* gas-phase reaction MoH2Cp2 + Si(NH2)4 → MoH(NHSi(NH2)3)Cp2 + H2, second reactant: a molecular model of an amino group; surface modeled: silicon nitride: ωB97X-D3(BJ) Mo–N internuclear separation for the new bond in the first-listed product 2.09 Å, first-product Mayer bond order for the newly created Mo–N bond 0.80, Hirshfeld charge of Mo in the first product 0.49 e, length of the new H-H bond in the second product 0.76 Å, Mayer bond order of the newly formed hydrogen–hydrogen bond in the second product 1.00
* CH3NCH* → CH2NCH* + H* on Si-terminated IrSi(011) (b < a < c) with 7.6 Si nm⁻² preadsorbed, 1.57 nm² cell: harmonic transition-state theory on RPBE//rev-vdW-DF2 (remark: the surface itself rearranges) 200 °C forward rate constant, log10(k/s⁻¹) 0.8, 300 °C forward rate constant, log10(k/s⁻¹) 2.8, 400 °C forward rate constant, log10(k/s⁻¹) 4.1, base-10 logarithm of the per-site reverse rate constant in s⁻¹ at 300 °C and unit coverages 5.8
* fluorinated monoclinic HfO2(001), with 7.6 bridging F per nm², F atom (in F5Mo; bonded to Mo; F-Mo 1.85 Å) of reacted MoF6 (split into F5Mo (on Hf and O) and F (on Hf)), coverage 0.95 per nm²: HSE06 ΔSCF on r2SCAN+rVV10 geometries (remark: its lab check passed, but had no case like this; one of several forms of this termination; the surface is metastable, as it has a lower form; other products may be lower; less sure, as electrons probably drifted into a level that the hole pulls down) F 1s core-level binding energy (CLBE, from the surface's pre-adsorption vacuum level, aligned to one measured peak) 691.05 eV
* low-density amorphous InGaZnO4 (5.53 g/cm³), O atom (neighbours Ga at 2.01 Å (which has 5 O), In at 2.15 Å (7 O), In at 2.16 Å (5 O), In at 2.49 Å (4 O); 4.29 Å from the defect) at an O vacancy holding one H (charge 0; as H on metal; the missing O was bonded to 1 In, 1 Ga and 1 Zn; nearest metals Ga at 1.7 Å, Zn at 2.2 Å, In at 2.3 Å, Ga at 2.8 Å and Ga at 3.3 Å): r²SCAN (remark: not checked against measurements; a learned potential made the glass; it may ionize in a larger cell; this form is never the stable one in HSE06) contact hyperfine parameter for O-17 -80.0 MHz, principal value of A(¹⁷O) with the smallest magnitude -73.0 MHz, intermediate-magnitude ¹⁷O A-tensor principal component -73.0 MHz, largest-magnitude principal value of the ¹⁷O hyperfine tensor -93.0 MHz
* hydroxylated monoclinic ZrO2(-111), with 4.5 bridging OH per nm², C atom (bonded to H and 2 N) of intact adsorbed imidazole, coverage 0.75 per nm²: PBEsol ΔSCF on r2SCAN+rVV10 geometries (remark: its lab check passed, but had no case like this) C 1s core-level binding energy (CLBE, from the surface's pre-adsorption vacuum level, aligned to one measured peak) 291.50 eV
* α-cristobalite SiO2(101) slab with 4.9 single Si–OH groups per square nanometer of surface, reaction O-Al(iBu)2* → O-AlH(iBu)* + Me2C=CH2 (β-hydride elimination; following O-H* + Al(iBu)3 → O-Al(iBu)2* + isobutane; the grafted Al is bonded to one O and one OH of the surface), 1.63 nm² cell: r2SCAN+rVV10 (remark: not checked against measurements) reaction energy to the separated products 2.11 eV, energy of reaction to the separated products at the best site found 1.24 eV, ΔE to the adsorbed products (before desorption) 1.20 eV, desorption energy of the gas-phase product 0.91 eV
* antiferrodistortive SrTiO3, V_{O}–Mg_{Ti} center, charge +1, spin 1/2, on the O site with 4 Sr and 2 Ti at a mean 2.49 Å, about C1 symmetry, nucleus: Sr with 11 O at 2.60 to 2.84 Å, 2.6 Å from the atom with the most spin: HSE (remark: this charge is never the stable one; some of the distortion may be the host's own; the isotropic part lacks core polarization) isotropic HFC of ⁸⁷Sr 5.80 MHz, dipolar hyperfine coupling constant T of ⁸⁷Sr (A∥ = a_iso + 2T) -0.37 MHz
* amorphous ternary oxide containing gallium and zinc in a mole ratio of 5 to 1, Zn atom (bonded to 4 O; 3.80 Å from the defect) at an O vacancy holding one H (charge +1; as H on metal; the missing O was bonded to 3 Ga; nearest metals Ga at 1.7 Å, Ga at 2.3 Å, Ga at 2.5 Å, Ga at 2.9 Å and Ga at 3.3 Å): LAK on r2SCAN geometries (remark: such values missed their lab check; a learned potential made the glass; the sign means little, as η is near 1) ⁶⁷Zn quadrupolar coupling constant C_Q 15.6 MHz
* bare Cu(111) surface, C atom (bonded to 3 H and N; one of 8 alike) of intact adsorbed Ti(NMe2)4, coverage 0.67 per nm²: PBEsol ΔSCF on r2SCAN+rVV10 geometries (remark: not checked against measurements) core-level C 1s binding-energy shift (relative to C bonded to 3 H and N in gaseous Ti(NMe2)4, a mean over 8 such atoms, after adding the adsorbate-free surface's work function) -0.29 eV
* the reaction CH3OH* → CH3* + OH* on Ir(211) precovered with 1.6 hfac per nm², 1.82 nm² cell, hfac: hexafluoroacetylacetonate: rev-vdW-DF2 (remark: this method missed its lab check on clean surfaces' barriers; the clean surface's cell may differ in width) ΔETS relative to the clean surface (gas-phase reference for both) -0.45 eV
* ferroelectric t-PbZr0.5Ti0.5O3(001) (P4mm) between (001)-oriented nickel plates with no voltage across them, 16 cation planes thick, ending in (Zr,Ti)O2 below and PbO above, ordered alloy, fcc Ni strained to fit the film, single domain, polarized away from the top interface: r2SCAN+rVV10 (remark: not checked against measurements; an interface reacted; carriers spilled into the film in r2SCAN+rVV10, so barriers and fields reflect a pinned band edge, not the interface) OOP polarization at E = 0 for the atomic configuration at the center of the film 74.2 μC/cm², electric displacement field at the center of the film 72.0 μC/cm²
* wurtzite GaN (P63mc), Cd on Ga's site next to Cd on Ga's site, charge -1, spin 1/2, about Cs symmetry, nucleus: N with 3 Ga at 1.90 to 1.92 Å and 1 Cd at 2.17 Å, 3.32 Å from the atom with the most spin: r2SCAN on HSE06 geometries ∫(ρ↑ − ρ↓) dV over the atom's Voronoi cell 0.118 electrons
* the reaction Rh(CH2CHCH2)(CH2CHCH)* → Rh(CH2CHCH2)* + CH2CHCH* on Al/Rh-terminated RhAl(110) precovered with 11.9 Al per nm², 1.01 nm² cell: harmonic transition-state theory on optB88-vdW//rev-vdW-DF2 (remark: the same calculation in rev-vdW-DF2 missed its lab check on clean surfaces' barriers; DFT didn't follow the whole path) 200 °C forward rate constant, log10(k/s⁻¹) 10.2, 300 °C forward rate constant, log10(k/s⁻¹) 10.7, 400 °C forward rate constant, log10(k/s⁻¹) 11.1, base-10 logarithm of the per-site reverse rate constant in s⁻¹ at 300 °C and unit coverages -1.5
* rutile (TiO2), Re_{Ti} defect, net spin 1 μB at charge +2 and 2 μB at charge +1, in a metastable form at charge +1: DD-r2SCAN (remark: depends on the cell's size) configuration-coordinate difference ΔQ between the q = +2 and q = +1 equilibrium geometries 1.73 amu^½ Å, largest atomic displacement between the +2 and +1 charge states 0.09 Å
* amorphous In-Zn oxide (In:Zn = 2:1), O atom (of a hydroxyl; neighbours In at 2.23 Å (which has 5 O), In at 2.25 Å (5 O), In at 2.29 Å (6 O); H at 0.993 Å; 0.99 Å from the defect) at interstitial H (charge +1; as a hydroxyl; nearest metals Zn at 2.3 Å, In at 2.6 Å, In at 2.7 Å, In at 2.8 Å and In at 3.0 Å), 1 eV broadening, energy scale calibrated to ZnO's measured peak: LAK with a full core hole on r2SCAN geometries (remark: such values missed their lab check; a learned potential made the glass) O K-edge absorption onset at a cross section of 0.25 Mb 533.44 eV, spectral centroid Ec of the oxygen K-edge absorption in the range 528 to 548 eV 539.47 eV, photon energy of the 1st of 2 absorption maxima at the oxygen K edge 536.2 eV, energy position of oxygen K-edge XANES peak 2 of 2 539.3 eV
* Sn-doped diamond (Fd-3m) with [Sn] = 2.8×10²¹ cm⁻³ (1.56 at.% on C sites), periodic array of neutral dopants, at the undoped r2SCAN lattice, no spin-orbit coupling: TASK on r2SCAN geometries (remark: the same calculation in HSE06 missed its lab check; other states lie between the host-like edges) theoretical doping-induced change in the separation of the host-like conduction and valence band edges -0.545 eV
* a-InGaZnO (In:Ga:Zn = 10:1:1), In atom (bonded to 5 O and 1 H; to 5 O without the defect; 2.12 Å from the defect) at interstitial H (charge -1; as H on metal; nearest metals In at 1.9 Å, In at 2.1 Å, Ga at 2.3 Å, Ga at 2.6 Å and In at 2.8 Å): r²SCAN (remark: not checked against measurements; a learned potential made the glass; usually not the lowest form at this charge; without the cell's charged background, about 0.2 eV higher per unit of positive charge; with the core hole its sign may differ) In 1s binding energy shift without final-state effects, relative to the In average in the defect-free film 0.21 eV, initial-state chemical shift of the In 1s XPS binding energy from the same atom's defect-free value 0.18 eV
* cleavage of SiHI2* into SiI2* and H* on CsCl-structured RuSi(110) with Ru/Si termination and 10.3 preadsorbed Si per nm², 0.97 nm² cell: harmonic transition-state theory on r2SCAN+rVV10//rev-vdW-DF2 (remark: the same calculation in rev-vdW-DF2 missed its lab check on clean surfaces' barriers; the saddle has no imaginary mode on a rigid slab; the barrier may be too low, as DFT didn't follow the whole path) 200 °C forward rate constant, log10(k/s⁻¹) 7.0, 300 °C forward rate constant, log10(k/s⁻¹) 8.0, 400 °C forward rate constant, log10(k/s⁻¹) 8.6, base-10 logarithm of the per-site reverse rate constant in s⁻¹ at 300 °C and unit coverages 0.5
* amorphous ternary oxide containing indium and gallium in a mole ratio of 1 to 5, O atom (bonded to 2 In and 2 Ga; 2.49 Å from the defect) at an O vacancy (charge 0; the missing O was bonded to 4 Ga; nearest metals Ga at 1.5 Å, Ga at 2.0 Å, Ga at 2.3 Å, Ga at 2.4 Å and Ga at 3.3 Å): r²SCAN (remark: such values missed their lab check; a learned potential made the glass) C_Q(¹⁷O) -3.28 MHz, quadrupolar asymmetry parameter ηQ 0.84
* reaction Sc(acac)3* → Sc(acac)2* + acac* on Al/Sc-terminated Al3Sc(111) precovered with 15.3 Al per nm², 2.03 nm² cell, acac: acetylacetonate: r2SCAN+rVV10//rev-vdW-DF2 (remark: the same calculation in rev-vdW-DF2 missed its lab check on clean surfaces' barriers; the surface itself rearranges; an adsorbed state may be short-lived; the barrier may be far too high, as the path may not begin at the reactant's lowest pose; DFT didn't follow the whole path) activation barrier relative to the adsorbed reactant 0.64 eV
* As2Se3 with an amorphous structure, reaction As-Se + NH3 → As-NH2 + H-Se of one molecule with one As-Se bond, at one 2.42 Å bond picked as typical, with the attacked As bonded to 3 Se, and the leaving Se to 2 As at an angle of 100° to the bond, in the product: r2SCAN+rVV10 (remark: a learned potential made the glass) net Bader charge of the arsenic atom under attack 0.87 e, atoms-in-molecules (AIM) net charge of the leaving selenium -0.15 e, net Bader charge on the reacting molecule's N -1.29 e, net atomic charge of the transferred H from Bader analysis 0.00 e
* RuAl (Pm-3m, cubic), free-standing [110] nanowire (d = 1.83 nm), 84 atoms per repeat, as Al42Ru42: PBEsol on rescaled r2SCAN geometries (remark: this method missed its lab check on elements' work functions) work function 4.43 eV
* a-InGaZnO (In:Ga:Zn = 4:1:1), O atom (bonded to 2 In and 1 Ga; 3.11 Å from the defect) (the lower in shift of 2 such) at an O vacancy (charge +2; the missing O was bonded to 3 In; nearest metals In at 2.3 Å, In at 2.5 Å, In at 2.8 Å, In at 3.0 Å and In at 3.1 Å): r²SCAN (remark: not checked against measurements; a learned potential made the glass; without the cell's charged background, about 0.2 eV higher per unit of positive charge; with the core hole its sign may differ) O 1s binding energy shift without final-state effects, relative to the O average in the defect-free film -0.04 eV, initial-state chemical shift of the O 1s XPS binding energy from the same atom's defect-free value 0.14 eV
* C (Fd-3m), Si on C's site next to interstitial C, charge +1, C1 but nearly Cs symmetry: r²SCAN carbon–carbon bond distance (shortest in the defect centre) 1.296 Å, total spin magnetic moment 1 μ_B